Computed values

Crystal, Space group, Method, Remark, Result
MgZn3O4, Pmn2_1, r2SCAN, signs depend on the cell's orientation, clamped-ion electro-optic coefficient r33 -2.86 pm/V; clamped-ion electro-optic coefficient r13 0.99 pm/V; clamped-ion electro-optic coefficient r23 0.99 pm/V; clamped-ion electro-optic coefficient r42 0.97 pm/V; clamped-ion electro-optic coefficient r51 0.97 pm/V
Mn3SiO4F2, Pnma, r2SCAN+U, -, average on-site force constant of Mn 148 N/m; average on-site force constant of Si 721 N/m; average on-site force constant of O 269 N/m; average on-site force constant of F 86 N/m